Simulation summary

1. β-Si₃N₄, B–C complex (B(Si)–C(Si)), charge +1, spin 1, about Cs symmetry, nucleus: N with 3 Si at 1.73 to 1.75 Å, 2.79 Å from the atom with the most spin, mean of 2 alike: r2SCAN on HSE06 geometries (remark: in a test radical the isotropic part was over 25% off the all-electron value) ¹⁴N isotropic hyperfine coupling constant 3.14 MHz, b(¹⁴N) in A∥ = a + 2b 1.87 MHz